First-principles data

G0W0@ωB97X-D3(BJ)//ωB97X-D3(BJ) predicts that gaseous ZrEtCl3 (name: trichloro(ethyl)zirconium) (remark: not checked against measurements) has an ionisation energy of occupied level 1, counted from the highest, degenerate levels grouped of 10.0 eV, an ionisation energy of occupied level 2, counted from the highest, degenerate levels grouped of 11.9 eV, an ionisation energy of occupied level 3, counted from the highest, degenerate levels grouped of 12.1 eV, an ionisation energy of occupied level 4, counted from the highest, degenerate levels grouped of 12.5 eV, an ionisation energy of occupied level 5, counted from the highest, degenerate levels grouped of 13.0 eV and an ionisation energy of occupied level 6, counted from the highest, degenerate levels grouped of 13.3 eV. G0W0@ωB97X-D3(BJ)//ωB97X-D3(BJ) gives gaseous OF (name: oxygen monofluoride) (remark: not checked against measurements) an ionisation energy of occupied level 1, counted from the highest, degenerate levels grouped of 13.0 eV, an ionisation energy of occupied level 2, counted from the highest, degenerate levels grouped of 13.7 eV, an ionisation energy of occupied level 3, counted from the highest, degenerate levels grouped of 15.0 eV, an ionisation energy of occupied level 4, counted from the highest, degenerate levels grouped of 17.8 eV, an ionisation energy of occupied level 5, counted from the highest, degenerate levels grouped of 18.9 eV and an ionisation energy of occupied level 6, counted from the highest, degenerate levels grouped of 19.6 eV. G0W0@ωB97X-D3(BJ)//ωB97X-D3(BJ) predicts that gaseous SbClBr (name: bromochloroantimony) (remark: not checked against measurements) has an ionisation energy of occupied level 1, counted from the highest, degenerate levels grouped of 8.4 eV, an ionisation energy of occupied level 2, counted from the highest, degenerate levels grouped of 10.8 eV, an ionisation energy of occupied level 3, counted from the highest, degenerate levels grouped of 11.0 eV, an ionisation energy of occupied level 4, counted from the highest, degenerate levels grouped of 11.0 eV, an ionisation energy of occupied level 5, counted from the highest, degenerate levels grouped of 11.2 eV and an ionisation energy of occupied level 6, counted from the highest, degenerate levels grouped of 11.4 eV. G0W0@ωB97X-D3(BJ)//ωB97X-D3(BJ) predicts that gaseous AsEt (name: ethylarsenic) (remark: not checked against measurements) has an ionisation energy of occupied level 1, counted from the highest, degenerate levels grouped of 8.7 eV, an ionisation energy of occupied level 2, counted from the highest, degenerate levels grouped of 10.1 eV, an ionisation energy of occupied level 3, counted from the highest, degenerate levels grouped of 10.7 eV, an ionisation energy of occupied level 4, counted from the highest, degenerate levels grouped of 13.0 eV, an ionisation energy of occupied level 5, counted from the highest, degenerate levels grouped of 13.4 eV and an ionisation energy of occupied level 6, counted from the highest, degenerate levels grouped of 14.4 eV. G0W0@ωB97X-D3(BJ)//ωB97X-D3(BJ) gives gaseous WCp (name: (cyclopentadienyl)tungsten) (remark: not checked against measurements; a ground state's spin is unsure; a structure keeps a stray imaginary mode) an ionisation energy of occupied level 1, counted from the highest, degenerate levels grouped of 6.1 eV, an ionisation energy of occupied level 2, counted from the highest, degenerate levels grouped of 6.4 eV, an ionisation energy of occupied level 3, counted from the highest, degenerate levels grouped of 7.1 eV, an ionisation energy of occupied level 4, counted from the highest, degenerate levels grouped of 7.2 eV, an ionisation energy of occupied level 5, counted from the highest, degenerate levels grouped of 7.6 eV and an ionisation energy of occupied level 6, counted from the highest, degenerate levels grouped of 9.8 eV. G0W0@ωB97X-D3(BJ)//ωB97X-D3(BJ) predicts that gaseous Fe(CO)4(NH3) (name: amminetetracarbonyliron) (remark: not checked against measurements) has an ionisation energy of occupied level 1, counted from the highest, degenerate levels grouped of 7.4 eV, an ionisation energy of occupied level 2, counted from the highest, degenerate levels grouped of 8.6 eV, an ionisation energy of occupied level 3, counted from the highest, degenerate levels grouped of 13.3 eV, an ionisation energy of occupied level 4, counted from the highest, degenerate levels grouped of 14.0 eV, an ionisation energy of occupied level 5, counted from the highest, degenerate levels grouped of 14.1 eV and an ionisation energy of occupied level 6, counted from the highest, degenerate levels grouped of 15.1 eV. G0W0@ωB97X-D3(BJ)//ωB97X-D3(BJ) predicts that gaseous Ni(C2H4)(CO)2 (name: dicarbonyl(ethylene)nickel) (remark: not checked against measurements) has an ionisation energy of occupied level 1, counted from the highest, degenerate levels grouped of 8.2 eV, an ionisation energy of occupied level 2, counted from the highest, degenerate levels grouped of 8.3 eV, an ionisation energy of occupied level 3, counted from the highest, degenerate levels grouped of 8.3 eV, an ionisation energy of occupied level 4, counted from the highest, degenerate levels grouped of 8.4 eV, an ionisation energy of occupied level 5, counted from the highest, degenerate levels grouped of 8.5 eV and an ionisation energy of occupied level 6, counted from the highest, degenerate levels grouped of 10.8 eV. G0W0@ωB97X-D3(BJ)//ωB97X-D3(BJ) gives gaseous ZnH(CF3) (name: hydrido(trifluoromethyl)zinc) an ionisation energy of occupied level 1, counted from the highest, degenerate levels grouped of 11.2 eV.